DFT results

SevenNet-l3i5 (machine-learned potential) predicts that Mg<sub>2</sub>Zn<sub>3</sub>CdO<sub>6</sub> (Cm, no. 8) has an incompressibility of 117 GPa.
PET-OMAD-S (machine-learned potential) gives GaAl<sub>2</sub>PAs<sub>2</sub> (Cm, no. 8) an incompressibility of 71 GPa.
PBE+D3(BJ) predicts that Mg<sub>2</sub>BrCl<sub>3</sub> (Cm, no. 8) has an incompressibility of 21 GPa.
SevenNet-l3i5 (machine-learned potential) predicts that CoCu (P-6m2) has an incompressibility of 199 GPa.